Computed values

V$_2$Ta$_3$Si (#65) by GGA-PBEsol => near-Fermi-level density of states (DOS, window half-width ≈ 0.4 eV) 0.991 states/eV per atom, mixing enthalpy with respect to Cmmm V$_5$Si and Cmmm Ta$_5$Si 27.49 meV per atom
Ga$_2$CuIr$_2$MnTi$_2$ (#115) by rev-vdW-DF2 => near-Fermi-level density of states (DOS, window half-width ≈ 0.4 eV) 0.384 states/eV per atom
NiCo$_2$Ti$_2$Si$_4$ (#164), point defect $\mathrm{Cu_{Co}}$, 12.5% Cu doping by MS-PBEl (remark: doubtful: the average over energy may be far from the value at the Fermi level itself, and can even change the other way) => near-Fermi-level density of states (DOS, window half-width ≈ 0.4 eV) 0.431 states/eV per atom
CoMg (#227), point defect $\mathrm{Va_{Co}}^{0}$ (site 1 of 2), calculated in a cell of 24 atoms by TM => near-Fermi-level density of states (DOS, window half-width ≈ 0.4 eV) 0.829 states/eV per atom, spin polarisation near the Fermi level -46.46 %, M$_{tot}$ per cell 15.99 μ_B, maximum local spin moment 1.700 μ_B
Pt$_9$Mn$_2$Hf (#123), point defect $\mathrm{Va_{Pt}}^{0}$ (site 4 of 4), calculated in a cell of 24 atoms by HSE06 hybrid DFT => near-Fermi-level density of states (DOS, window half-width ≈ 0.4 eV) 0.458 states/eV per atom, spin polarisation near the Fermi level 7.46 %, M$_{tot}$ per cell 20.88 μ_B, maximum local spin moment 4.402 μ_B
GaB3N2P2 (Cm), neutral P vacancy (next to 2 B), 32-atom cell by rVV10 => near-Fermi-level density of states (DOS, window half-width ≈ 0.4 eV) 0.154 states/eV per atom
HfMg$_{14}$Ca (#123), point defect $\mathrm{Va_{Mg}}^{0}$ (site 2 of 5), calculated in a cell of 32 atoms by r2SCAN meta-GGA => near-Fermi-level density of states (DOS, window half-width ≈ 0.4 eV) 0.549 states/eV per atom
Ir3Si2 (P-3m1) by BEEF-vdW => near-Fermi-level density of states (DOS, window half-width ≈ 0.4 eV) 0.214 states/eV per atom
ScPdNi4 (F-43m), neutral Sc vacancy, 24-atom cell by TM => near-Fermi-level density of states (DOS, window half-width ≈ 0.4 eV) 1.441 states/eV per atom
InY$_4$Se$_2$S (#139) by MS0 => near-Fermi-level density of states (DOS, window half-width ≈ 0.4 eV) 0.271 states/eV per atom, mixing enthalpy with respect to I4/mmm Y$_4$InSe$_3$ and I4/mmm Y$_4$InS$_3$ 2.670 meV per atom
Ga$_3$Ag$_2$Ba (#191) by HSE12s => near-Fermi-level density of states (DOS, window half-width ≈ 0.4 eV) 0.348 states/eV per atom
VAgSrTe$_3$ (#11) by HSE06 hybrid DFT => near-Fermi-level density of states (DOS, window half-width ≈ 0.4 eV) 0.072 states/eV per atom, spin polarisation near the Fermi level 86.98 %, maximum local spin moment 2.217 μ_B
AlW$_2$Ti$_2$C$_3$ (#186) by HSE06 hybrid DFT => near-Fermi-level density of states (DOS, window half-width ≈ 0.4 eV) 0.211 states/eV per atom, Hill shear modulus 180.1 GPa, Young's modulus (Voigt–Reuss–Hill average) 434.2 GPa, C$_{11}$ 506.9 GPa, C$_{12}$ 126.5 GPa, C$_{13}$ 136.7 GPa
Sc$_2$Y$_2$BBr$_5$ (#12), point defect $\mathrm{Cl_{Br}}$ (next to 3 Sc and 1 Y), 1/15 substitution by r2SCAN meta-GGA => near-Fermi-level density of states (DOS, window half-width ≈ 0.4 eV) 0.386 states/eV per atom
PtIr$_9$W$_2$ (#123), point defect $\mathrm{Va_{W}}^{0}$, calculated in a cell of 48 atoms by GGA-PBEsol => near-Fermi-level density of states (DOS, window half-width ≈ 0.4 eV) 0.775 states/eV per atom
full-Heusler FeCo$_2$Si, point defect $\mathrm{W_{Fe}}$, 1/8 substitution by GGA-PBEsol => near-Fermi-level density of states (DOS, window half-width ≈ 0.4 eV) 1.123 states/eV per atom, M$_{tot}$ per cell 39.63 μ_B, maximum local spin moment 2.713 μ_B
quadruple perovskite Cu$_3$Ru$_4$LaO$_{12}$, point defect $\mathrm{N_{O}}$, 1/24 substitution by HSE06 hybrid DFT (remark: doubtful: the cells may differ in a second way, such as a distortion that only some of them made, so their differences needn't come from the stated change) => near-Fermi-level density of states (DOS, window half-width ≈ 0.4 eV) 0.273 states/eV per atom
NiCu$_2$AsS$_4$ (#121), point defect $\mathrm{Co_{Ni}}$, 1/4 substitution by GGA-PBEsol => near-Fermi-level density of states (DOS, window half-width ≈ 0.4 eV) 0.562 states/eV per atom, spin polarisation near the Fermi level -2.79 %, M$_{tot}$ per cell 1.097 μ_B, maximum local spin moment 0.967 μ_B
AlZr$_2$C (#166), point defect $\mathrm{Va_{Al}}^{0}$, calculated in a cell of 28 atoms by r2SCAN meta-GGA => near-Fermi-level density of states (DOS, window half-width ≈ 0.4 eV) 0.395 states/eV per atom
SnIn$_6$Ag$_{12}$ (#148), point defect $\mathrm{Sn_{Ag}}^{0}$ (10-fold site), calculated in a cell of 38 atoms by r2SCAN meta-GGA => near-Fermi-level density of states (DOS, window half-width ≈ 0.4 eV) 0.284 states/eV per atom
Ni$_5$As$_2$ (#15), point defect $\mathrm{Va_{Ni}}^{0}$ (11-fold site), calculated in a cell of 28 atoms by AM05 => near-Fermi-level density of states (DOS, window half-width ≈ 0.4 eV) 0.668 states/eV per atom
Cu$_2$BaSi (#166), point defect $\mathrm{Va_{Cu}}^{0}$, calculated in a cell of 32 atoms by vdW-DF-cx => near-Fermi-level density of states (DOS, window half-width ≈ 0.4 eV) 0.448 states/eV per atom
Ag$_2$Pt$_7$ (#162) by AM05 => near-Fermi-level density of states (DOS, window half-width ≈ 0.4 eV) 1.121 states/eV per atom
D022 Al$_3$Ti, point defect $\mathrm{Mg_{Ti}}$, 11.1% Mg doping by GGA-PBEsol => near-Fermi-level density of states (DOS, window half-width ≈ 0.4 eV) 0.436 states/eV per atom